Calculated properties

Q: What does transition-state theory on ωB97M-V//r²SCAN+rVV10 give for the reaction F* + aniline → NHPh* + HF on amorphous HfO2 with 6.7 F per nm² (1.19 nm² cell, gas at 10 Pa) (remark: r2SCAN+rVV10 missed its lab check on sticking probabilities; includes a rearrangement of the surface; one patch of a glass that a learned potential made; the slab has a lower form)?
A: The log10(net TOF / s⁻¹) at 150 °C, without competing reactions is -11.9, the log10(net TOF / s⁻¹) at 250 °C, without competing reactions is -7.0, the log10(net TOF / s⁻¹) at 350 °C, without competing reactions is -5.2 and the log10(net TOF / s⁻¹) at 450 °C, without competing reactions is -4.4.

Q: What does transition-state theory on rev-vdW-DF2//r²SCAN+rVV10 give for the reaction O-H* + MoO2Cl2 → O-MoO2Cl* + HCl at a full inhibitor layer of butanoic acid (bound by nPrCOOH + OH* → C4H7O2* + H2O; 3.4 per nm²), less one molecule per cell, on amorphous SiO2 surface with an OH density of 4.1 nm⁻² (1.45 nm² slab cell, gas phase at 10 Pa) (remark: not checked against measurements; one patch of a glass that a learned potential made; the slab has a lower form; with estimated vibrations)?
A: The log10(net TOF / s⁻¹) at 250 °C, without competing reactions is 0.6, the log10(net TOF / s⁻¹) at 400 °C, without competing reactions is 0.3 and the log10(net TOF / s⁻¹) at 550 °C, without competing reactions is 0.1.

Task: estimate the transition-state theory on optB88-vdW//r²SCAN+rVV10 result for the reaction Ru(EtCp)2 → Ru(EtCp)* + EtCp* (Ru(EtCp)2 = bis(ethylcyclopentadienyl)ruthenium) on clean TiN(100) (1.16 nm² slab cell, gas phase at 10 Pa) (remark: r2SCAN+rVV10 missed its lab check on sticking probabilities; a structure isn't fully relaxed; its electronic state is in doubt; with estimated vibrations).
Answer: log10(net TOF / s⁻¹) at 150 °C, without competing reactions -11.3, log10(net TOF / s⁻¹) at 250 °C, without competing reactions -9.3, log10(net TOF / s⁻¹) at 350 °C, without competing reactions -7.9 and log10(net TOF / s⁻¹) at 450 °C, without competing reactions -6.9

Task: estimate the transition-state theory on ωB97M-V//r²SCAN+rVV10 result for the reaction C4H12NSi* + H2 → C4H13NSi + H* at a full inhibitor layer of bis(dimethylamino)dimethylsilane (bound by SiMe2(NMe2)2 + H* → SiC4H12N* + C2H7N; 2.3 per nm²) on hydroxylated m-ZrO2(-111), bridging OH coverage 4.5 nm⁻² (1.33 nm² slab cell, gas phase at 10 Pa) (remark: r2SCAN+rVV10 missed its lab check on layers' densities and losses; a higher saddle may lie on the way).
Answer: log10(net TOF / s⁻¹) at 150 °C, without competing reactions -19.2, log10(net TOF / s⁻¹) at 250 °C, without competing reactions -15.1, log10(net TOF / s⁻¹) at 350 °C, without competing reactions -12.4 and log10(net TOF / s⁻¹) at 450 °C, without competing reactions -10.4

Q: What does transition-state theory on ωB97M-V//r²SCAN+rVV10 give for the reaction N-H* + Hf(NEtMe)4 → N-Hf(NEtMe)3* + HNEtMe (Hf(NEtMe)4 = tetrakis(ethylmethylamido)hafnium) at a full inhibitor layer of acetic acid (bound by AcOH + NH2* → C2H3O2* + NH3; 4.3 per nm²) on amorphous Si3N4 with 4.3 NH2 and 4.3 NH per 100 Å² of surface (1.16 nm² slab cell, gas phase at 10 Pa) (remark: not checked against measurements; crowded by its periodic images; its edge-sharing tetrahedra may be unusually reactive; one patch of a glass that a learned potential made; the slab has a lower form; with estimated vibrations)?
A: The log10(net TOF / s⁻¹) at 150 °C, without competing reactions is -16.9, the log10(net TOF / s⁻¹) at 250 °C, without competing reactions is -15.0 and the log10(net TOF / s⁻¹) at 350 °C, without competing reactions is -13.7.

Task: estimate the transition-state theory on optB88-vdW//r²SCAN+rVV10 result for the reaction Mo(PhEt)2 → C16H19Mo* + H* (by C-H scission; Mo(PhEt)2 = bis(ethylbenzene)molybdenum) at a full inhibitor layer of butanethiol (bound by BuSH → C4H9* + S* + ½ H2; 2.7 per nm²) on bare W(110) surface (1.48 nm² slab cell, gas phase at 10 Pa) (remark: not checked against measurements; a structure isn't fully relaxed; an unconfirmed saddle; assumes that the H is carried off; the inhibitors move aside, over an unknown barrier; with estimated vibrations).
Answer: log10(net TOF / s⁻¹) at 150 °C, without competing reactions -1.8, log10(net TOF / s⁻¹) at 250 °C, without competing reactions -2.1 and log10(net TOF / s⁻¹) at 350 °C, without competing reactions -2.2

Q: What does transition-state theory on optB88-vdW//r²SCAN+rVV10 give for the reaction [C2H5O]* + MoO2Cl2 → Cl* + [C2H5O]MoO2Cl* at a full inhibitor layer of ethanol (bound by EtOH → C2H5O* + ½ H2; 5.7 per nm²), less one molecule per cell, on bare Ru(0001) surface (1.57 nm² slab cell, gas phase at 10 Pa) (remark: not checked against measurements; the adsorbed precursor is ionized, so this holds only at about one per cell; the product can fall back, so it assumes a further step that takes 1 s; with estimated vibrations)?
A: The log10(net TOF / s⁻¹) at 250 °C, without competing reactions is 4.2, the log10(net TOF / s⁻¹) at 400 °C, without competing reactions is 1.7 and the log10(net TOF / s⁻¹) at 550 °C, without competing reactions is -1.0.

Q: What does transition-state theory on rev-vdW-DF2//r²SCAN+rVV10 give for the reaction MoO2Cl2 → MoO2Cl* + Cl* at a full inhibitor layer of trimethoxy(propyl)silane (bound by Si(nPr)(OMe)3 → SiC5H13O2* + CH2O* + ½ H2; 2.0 per nm²) on bare Mo(110) surface (1.54 nm² slab cell, gas phase at 10 Pa) (remark: not checked against measurements; from a constrained structure, not a true saddle; the adsorbed precursor is ionized, so this holds only at about one per cell; the inhibitors move aside, over an unknown barrier; the product can fall back, so it assumes a further step that takes 1 s; the top may be a constrained point on the way into the layer; with estimated vibrations)?
A: The log10(net TOF / s⁻¹) at 250 °C, without competing reactions is 1.3, the log10(net TOF / s⁻¹) at 400 °C, without competing reactions is 0.9 and the log10(net TOF / s⁻¹) at 550 °C, without competing reactions is -0.9.

Task: estimate the transition-state theory on optB88-vdW//r²SCAN+rVV10 result for the reaction [C4H10O3P]* + Mo(PhEt)2 → [C4H10O3P]Mo(PhEt)* + PhEt (Mo(PhEt)2 = bis(ethylbenzene)molybdenum) at a full inhibitor layer of butylphosphonic acid (bound by BuPO3H2 + OH* → PC4H10O3* + H2O; 5.4 per nm²), less one molecule per cell, on amorphous Al2O3 with 7.2 OH per nm² (1.11 nm² cell, gas at 10 Pa) (remark: not checked against measurements; crowded by its periodic images; from a constrained structure, not a true saddle; one patch of a glass that a learned potential made; the products lie above the transition state; the reference layer relaxed to a lower form; the separated products may be too high; the slab has a lower form; with estimated vibrations).
Answer: log10(net TOF / s⁻¹) at 150 °C, without competing reactions -22.7, log10(net TOF / s⁻¹) at 250 °C, without competing reactions -18.0 and log10(net TOF / s⁻¹) at 350 °C, without competing reactions -14.9

Q: What does transition-state theory on r²SCAN+rVV10 give for the reaction N-H* + Ru(dmbd)(CO)3 → N-Ru(CO)3(dmbd·H)* (Ru(dmbd)(CO)3 = tricarbonyl(2,3-dimethylbutadiene)ruthenium) on AlN(0001) with every outermost Al atom capped, 75% by NH2 and 25% by NH3 (1.00 nm² slab cell, gas phase at 10 Pa) (remark: this method missed its lab check on sticking probabilities; includes a surface proton's move; the polar slab has an unscreened field; the product can fall back, so it assumes a further step that takes 1 s; with estimated vibrations)?
A: The log10(net TOF / s⁻¹) at 150 °C, without competing reactions is -34.4, the log10(net TOF / s⁻¹) at 250 °C, without competing reactions is -30.3, the log10(net TOF / s⁻¹) at 350 °C, without competing reactions is -27.5 and the log10(net TOF / s⁻¹) at 450 °C, without competing reactions is -25.5.

Q: What does transition-state theory on HSE06-D3(BJ)//r²SCAN+rVV10 give for the reaction O-H* + SiMe3(NMe2) → O-SiMe3* + HNMe2 (SiMe3(NMe2) = (dimethylamino)trimethylsilane) on hydroxylated (0001) face of hexagonal La2O3 at an areal OH density of 10.0 nm⁻² (1.20 nm² slab cell, gas phase at 10 Pa) (remark: r2SCAN+rVV10 missed its lab check on sticking probabilities; the slab has a lower form; the surface has many forms, and lower ones may exist)?
A: The log10(net TOF / s⁻¹) at 150 °C, without competing reactions is -4.1, the log10(net TOF / s⁻¹) at 250 °C, without competing reactions is -3.9, the log10(net TOF / s⁻¹) at 350 °C, without competing reactions is -3.8 and the log10(net TOF / s⁻¹) at 450 °C, without competing reactions is -3.7.

Task: estimate the transition-state theory on optB88-vdW//r²SCAN+rVV10 result for the reaction TiBr4 → TiBr3* + Br* (opening one of the surface's Si-Si bonds) on Si(100)-(2×1), with one H on each dimer atom (1.18 nm² cell, gas at 10 Pa) (remark: r2SCAN+rVV10 missed its lab check on sticking probabilities; the product can fall back, so it assumes a further step that takes 1 s; with estimated vibrations).
Answer: log10(net TOF / s⁻¹) at 150 °C, without competing reactions -17.8, log10(net TOF / s⁻¹) at 250 °C, without competing reactions -17.0, log10(net TOF / s⁻¹) at 350 °C, without competing reactions -16.5 and log10(net TOF / s⁻¹) at 450 °C, without competing reactions -16.1

Q: What does transition-state theory on optB88-vdW//r²SCAN+rVV10 give for the reaction Ge-H* + Hf(NMe2)4 → Ge-Hf(NMe2)3* + HNMe2 (Hf(NMe2)4 = tetrakis(dimethylamido)hafnium) on Si0.5Ge0.5(100)-(2×1), with one H on each dimer atom (1.22 nm² cell, gas at 10 Pa) (remark: r2SCAN+rVV10 missed its lab check on sticking probabilities; one random arrangement of the alloy)?
A: The log10(net TOF / s⁻¹) at 150 °C, without competing reactions is 3.4, the log10(net TOF / s⁻¹) at 250 °C, without competing reactions is 2.3, the log10(net TOF / s⁻¹) at 350 °C, without competing reactions is 1.6 and the log10(net TOF / s⁻¹) at 450 °C, without competing reactions is 1.1.

Task: estimate the transition-state theory on HSE06-D3(BJ)//r²SCAN+rVV10 result for the reaction O-H* + Ru(EtCp)2 → O-Ru(EtCp)* + EtCpH (Ru(EtCp)2 = bis(ethylcyclopentadienyl)ruthenium) on amorphous MoO3 with 4.1 OH per nm² (a model of molybdenum's native oxide) (1.46 nm² cell, gas at 10 Pa) (remark: r2SCAN+rVV10 missed its lab check on sticking probabilities; an electron probably moves on adsorption; its electronic state is in doubt; one patch of a glass that a learned potential made; the adsorbed molecule is an ion).
Answer: log10(net TOF / s⁻¹) at 150 °C, without competing reactions -7.6, log10(net TOF / s⁻¹) at 250 °C, without competing reactions -2.9, log10(net TOF / s⁻¹) at 350 °C, without competing reactions -0.9 and log10(net TOF / s⁻¹) at 450 °C, without competing reactions -0.8

Q: What does transition-state theory on HSE06-D3(BJ)//r²SCAN+rVV10 give for the reaction [C6H6N]* + TiCl4 → Cl* + [C6H6N]TiCl3 at a full inhibitor layer of aniline (bound by aniline + OH* → C6H6N* + H2O; 2.7 per nm²) on amorphous TiO2 surface with an OH density of 4.1 nm⁻² (1.46 nm² slab cell, gas phase at 10 Pa) (remark: not checked against measurements; a lower path may exist; from a constrained structure, not a true saddle; in the adsorbed product the ligand only bridges to the surface; one patch of a glass that a learned potential made; the products lie above the transition state; the top may be a constrained point on the way into the layer; with estimated vibrations)?
A: The log10(net TOF / s⁻¹) at 150 °C, without competing reactions is -10.5, the log10(net TOF / s⁻¹) at 250 °C, without competing reactions is -5.1 and the log10(net TOF / s⁻¹) at 350 °C, without competing reactions is -1.4.

Task: estimate the transition-state theory on optB88-vdW//r²SCAN+rVV10 result for the reaction BuSH → SBu* + H* (by S-H scission; BuSH = butanethiol) on bare Rh(111) surface (0.99 nm² slab cell, gas phase at 10 Pa) (remark: r2SCAN+rVV10 missed its lab check on sticking probabilities; its electronic state is in doubt; r2SCAN+rVV10's magnetism here may be an artefact).
Answer: log10(net TOF / s⁻¹) at 150 °C, without competing reactions 4.4, log10(net TOF / s⁻¹) at 250 °C, without competing reactions 4.4, log10(net TOF / s⁻¹) at 350 °C, without competing reactions 4.3 and log10(net TOF / s⁻¹) at 450 °C, without competing reactions 4.3